Computed values

r2SCAN run on scandium titanium silicide Sc₂Ti₃Si₄ in P2₁/c, (001) slab finished: specific surface energy = 2.02 J/m²
r2SCAN+rVV10 run on Cu₂BeSiTe₄ (211) surface in I4̄2m finished: specific surface energy = 0.56 J/m²
r2SCAN+U+rVV10 run on calcium tantalum molybdenum oxide Ca₂TaMoO₆ in P2₁/c, (112) slab finished: specific surface energy = 1.76 J/m²
r2SCAN run on Y2Co3Al9 in Cmcm, (100) surface, no spin finished: specific surface energy = 1.76 J/m²